DFT results

r2SCAN run on alpha-Al2O3 (space group R-3c), Mg-F pair (Mg_Al–F_O), charge state 0 finished: Bader partial charge q on one aluminum atom lying 2.8 Å from the defect center = 2.51 e, Bader partial charge q on one oxygen atom lying 2.9 Å from the defect center = -1.67 e, O Bader charge (mean of 2 atoms, 3.0 Å from defect centre) = -1.67 e, Bader partial charge q on one aluminum atom lying 3.2 Å from the defect center = 2.51 e, Bader partial charge q on one oxygen atom lying 3.3 Å from the defect center = -1.67 e, Bader partial charge q on one oxygen atom lying 3.4 Å from the defect center = -1.67 e